Calculations on InGa5SbAs5 [No. 156] (ε_biax = -1% in the (0001) plane) with DFT (PBEsol) yield a volume of 24.2 Å³/atom.
With hybrid DFT (HSE06), we obtain for HfSnS2Se2 [No. 156] (-0.75% [11-20] uniaxial strain) a computed band gap of 1.33 eV.